DFT results

| Crystal | Symmetry | System | Theory | Remark | Surface energy per unit area [J m-2] |
|---|---|---|---|---|---|
| rhombohedral Ag3Cu | R-3m, rhombohedral | (10-10) surface plane, 8.1 Å film | DFT (r2SCAN) | - | 1.1 |
| tetragonal CaScAu4 | P4/mmm, tetragonal | (101) surface plane, 13.3 Å film | HISS | doubtful: it includes the strain energy of another functional's geometry | 1.2 |
| trigonal RbTlS | P3m1, trigonal | (11-20) surface plane, 8.6 Å film | r2SCAN+D3(BJ)-ATM | - | 0.3 |
| tetragonal Ir3Rh | I4/mmm, tetragonal | (100) surface plane, 7.6 Å film | HISS | doubtful: it includes the strain energy of another functional's geometry | 3.6 |